First-principles data

| Compound | Space group | Method | Result |
|---|---|---|---|
| ordered In0.5Al0.5O | R-3m | r²SCAN+rVV10 | free path beyond which half of the heat is carried at 300 K by the Boltzmann equation in r2SCAN 51.9 nm; share of the heat-carrying phonons' scattering that is by four-phonon collisions at 300 K by the Boltzmann equation in r2SCAN 9.4 % |
| Cu6CoO8Cl | Fm-3m | r²SCAN+U | volume 11.3 Å³/atom |
| Ca2TaMoO6 | P21/m | r²SCAN+U | lowest optical vibration 92 cm⁻¹ |
| Ge5Te6 | R-3m | r²SCAN+D4 | net moment 0.00 μB/atom |
| MgInGaTe4 | I-4 | DFT-r2SCAN | shear modulus 14 GPa; Young's modulus 36 GPa |
| YPdSn | Pnma | DFT-r2SCAN | volume 22.1 Å³/atom |
| Sr3Se2S | Cc | DFT-HSE06 | calculated band gap 3.70 eV |
| 1T-TiTe2 | - | the Boltzmann equation for a metal (on r²SCAN's electron-phonon coupling, with PBEsol's spin-orbit correction) | mean free path of electrons at 300 K in r2SCAN, with any correction for spin-orbit coupling 4.0 nm; phonon-limited resistivity at 300 K in r2SCAN, with any correction for spin-orbit coupling 93.20 μΩ cm; resistivity at 300 K of a square wire 8 nm wide in r2SCAN, with any correction for spin-orbit coupling 88.3 μΩ cm; Drude lifetime of the electrons at 300 K in r2SCAN, with any correction for spin-orbit coupling 10.4 fs; ratio of the highest to the lowest resistivity by direction 10.04; phonon-limited resistivity at 300 K along the best direction 65.23 μΩ cm |